We ran DFT (r2SCAN) on Ca2CuIn3 (space group P3m1) and found that its magnetic moment per atom is 0.00 μB/atom. We ran hybrid DFT (HSE06) on rhombohedral CdGaSbTe (space group R3m, #160) and found that its calculated minimum vertical gap between the valence and conduction bands is 0.59 eV, its calculated band gap with SOC is 0.32 eV, its mass density is 5.61 g cm⁻³ and its energy above the lowest-energy combination of other phases is 45 meV/atom. We ran r2SCAN with independent particles and r2SCANh's gap, at long wavelengths on Cs2Ti5O11 (space group C2/m) (gap: own, wavelength: 589, thickness: 500) and found that its long-wavelength refractive index (IPA) is 2.02 and its Δn(ω→0) in the IPA is 0.107. When the (110) surface of NbN (space group Fm-3m) is calculated with DFT (r2SCAN) (remark: perhaps lowered by a distortion), the surface energy γ is 1.83 J m-2.